We ran vdW-DF-C09 on ordered In0.5Ga0.5S0.25Se0.75 [Pm] (-1.2% (001) biaxial strain) and found that its theoretical energy band gap is 1.01 eV. When Ge2Si5C [P3m1] (under an applied pressure of 6 GPa) is calculated with M11-L, the density of electronic states g(E) within roughly 0.2 eV on either side of the Fermi level is 0.063 states/eV per atom. When VW3 [Immm] (-0.8% (010) biaxial strain) is calculated with GGA-PBEsol, the density of electronic states g(E) within roughly 0.2 eV on either side of the Fermi level is 0.399 states/eV per atom, the mean Fermi speed is 7.223 10⁵ m/s, the strain energy is 3.055 meV per atom and the mean biaxial stress (tension positive) is -3.922 GPa. We ran PBEsol+SOC on MnAl2Ge [Cmcm] (spins antiparallel between neighbouring (001) planes) and found that its magnetic moment per atom is 0.00 μ_B/atom. We ran LDA on AgAu3In4O8 [R-3m] (remark: doubtful: the gap is so narrow that the bands may be crossed or inverted) and found that its theoretical minimum direct band gap is 0.125 eV. We ran PET-OMAD-S (machine-learned potential) on Pd3Al2Sn3 [R-3m] (remark: without LO-TO splitting) and found that its highest-frequency Γ mode without LO–TO splitting is 359 cm-1. When Hf2Sn3Se10 [C2/m] is calculated with rev-vdW-DF2, the density of electronic states g(E) within roughly 0.4 eV on either side of the Fermi level is 0.328 states/eV per atom. We ran rVV10 on C5H5Br3GaN [P21/c] and found that its formation enthalpy is -0.39 eV per atom. When SrMnZnAs [P4/nmm] (lattice fixed to that of SrMnZnP) is calculated with HSE (remark: doubtful: a control may not isolate what it is meant to, or may not be quite as described), the density of electronic states g(E) within roughly 0.2 eV on either side of the Fermi level is 0.356 states/eV per atom, the spin polarization near E_F is -8.56 % and the maximum site-projected spin moment is 4.173 Bohr magnetons. We ran BEEF-vdW on Mn23C6 [Fm-3m] (under an applied pressure of 1.5 GPa) (remark: doubtful: the cells may be in different spin or electronic states, so their differences needn't come from the stated change) and found that its magnetic moment per atom is 0.43 μ_B/atom. When FeNi5Al [P4/mmm] is calculated with LDA (remark: not the ground state), the density of electronic states g(E) within roughly 0.4 eV on either side of the Fermi level is 1.187 states/eV per atom and the maximum site-projected spin moment is 2.617 Bohr magnetons. We ran GGA-PBEsol on La2Ga2In2O [I4/mmm] and found that its K_0 is 49 GPa. When CsRbNiBr5 [Imm2] is calculated with r²SCAN, the magnetic moment per atom is 0.12 μ_B/atom. We ran GGA-PBEsol on CaNiF6 [R-3] (+2.4% biaxial strain in the (11-20) plane) and found that its photon energy at which the absorption coefficient reaches 10 μm⁻¹ is 2.574 eV, its R(589 nm) is 10.87 %, its refractive index at a wavelength of 589 nm is 1.975, its extinction coefficient κ (λ = 589 nm) is 0.108, its refractive index at a wavelength of 193 nm is 0.719 and its extinction coefficient κ (λ = 193 nm) is 0.015. We ran rev-vdW-DF2 on a sheet of Sc2Sb2STe5 and found that its theoretical energy band gap is 0.84 eV. When ordered Sn0.0625Ge0.125Si0.8125 [P-42m] is calculated with GGA-PBEsol (remark: without LO-TO splitting), the highest-frequency Γ mode without LO–TO splitting is 488 cm-1.